{"compound": "sapphire (Al2O3)", "system": "O–Ge complex (O_i–Ge_Al), charge 0, spin 1/2, about C1 symmetry, nucleus: Al with 7 O at 1.85 to 2.15 Å, 1.87 Å from the atom with the most spin", "method": "DD-PBE0 on HSE06 geometries", "remark": "this charge is never the stable one; the isotropic part lacks core polarization", "²⁷Al Fermi contact coupling A_iso [MHz]": -32.2, "²⁷Al dipolar hyperfine coupling b (A_∥ = a_iso + 2b) [MHz]": 0.97}